Simulation summary

- orthorhombic Pd₃B (space group Pnma), Pt_Pd center (13-fold site), 1 in 24: PET-OMat-S (machine-learned potential) substitution energy 0.00 eV
- cubic AuMgCa₄ (space group F4̄3m), Ag_Mg center, 1 in 4: GGA-PBEsol substitution energy -0.21 eV